Compound & Space group & Functional & Mean distance between the vanadium site and the 10 closest atoms [Å] \\
\hline
ZrV3Si8 & No. 8 & GGA-PBEsol & 2.600 \\
VNiGeSi & No. 6 & GGA-PBEsol & 2.599 \\